First-principles data

GGA-PBE gives ideal β-cristobalite GeO2 (Fd-3m) (remark: doubtful) a mean nearest-neighbour distance of 1.732 Å, an a of 7.999 Å and a mean Ge-site bond distance (CN = 4) of 1.732 Å. GGA-PBEsol gives Ga5AsSb4 (R3m) (+2% biaxial strain in the (10-10) plane, other dimensions held) a mean nearest-neighbour distance of 2.610 Å, a shortest As nearest-neighbour distance of 2.491 Å and a first-shell As bond distance (max.) of 2.604 Å. GGA-PBEsol predicts that monoclinic Li7Mn4CoO12 (C2) (+2% biaxial strain in the (001) plane, other dimensions held) (remark: not the ground state) has a mean nearest-neighbour distance of 1.958 Å, a shortest Li nearest-neighbour distance of 2.013 Å and a first-shell Li bond distance (max.) of 2.255 Å. GGA-PBEsol gives an atomically thin sheet of TaMoS4 a mean nearest-neighbour distance of 2.413 Å, a z_max − z_min of the atomic positions of 3.110 Å, an a of 3.232 Å, a lattice constant b of 5.604 Å and a mean S-site bond distance (CN = 3) of 2.423 Å.